Simulation summary

tetragonal Cr2Rh3Zn(110) slab in P4/mmm, 8.5 Å thick; r2SCAN; density of states within about 0.2 eV of the Fermi energy: 0.892 states/eV per atom; spin polarisation in the vicinity of the Fermi level: 56.40 %; largest single-site spin moment (m_max): 3.486 Bohr magnetons
CaY2Au2CuIn3 in Amm2, (110) surface, 3.6 Å film; r2SCAN+SOC; density of states within about 0.2 eV of the Fermi energy: 0.700 states/eV per atom
rhombohedral Cr4V3(11-20) slab in R3m, 8.1 Å thick; r2SCAN; density of states within about 0.2 eV of the Fermi energy: 0.923 states/eV per atom
tetragonal IrMo(101) slab in P4/mmm, 8.9 Å thick; HISS+SOC; density of states within about 0.2 eV of the Fermi energy: 0.568 states/eV per atom
monoclinic Ge3LaPt in P2/m; HSE06 (remark: doubtful); density of states within about 0.2 eV of the Fermi energy: 0.260 states/eV per atom
CaMg5Ag2 in Immm, (100) surface, 5.4 Å film; rMS-RPBEl (remark: doubtful); density of states within about 0.2 eV of the Fermi energy: 0.461 states/eV per atom
TaCo2Ni in R-3m, (0001) surface, 18.5 Å film; HSE06; density of states within about 0.2 eV of the Fermi energy: 0.214 states/eV per atom; spin polarisation in the vicinity of the Fermi level: 5.09 %; largest single-site spin moment (m_max): 1.486 Bohr magnetons
tetragonal Pd3Pt4Sb in I4/mmm; r2SCAN; density of states within about 0.2 eV of the Fermi energy: 0.987 states/eV per atom
BaYZn2Ge2, (11-20) film, about 8 Å thick (on the ordered crystal's own axes), with Hg for the outermost Zn; LDA; density of states within about 0.2 eV of the Fermi energy: 0.638 states/eV per atom
WRh3 in I4/mmm; r2SCAN; density of states within about 0.2 eV of the Fermi energy: 0.684 states/eV per atom
tetragonal NTa2Zr(100) slab in P4/nmm, 6.6 Å thick; PBEsol; density of states within about 0.2 eV of the Fermi energy: 0.872 states/eV per atom
tetragonal GaLa3O in P4/mmm; PBEsol; density of states within about 0.2 eV of the Fermi energy: 0.880 states/eV per atom; polycrystalline shear modulus in the Voigt-Reuss-Hill approximation: 21.71 GPa; Young's modulus E in the Hill approximation: 58.05 GPa; single-crystal elastic constant C11: 83.53 GPa; single-crystal elastic constant C12: 66.22 GPa; single-crystal elastic constant C13: 51.52 GPa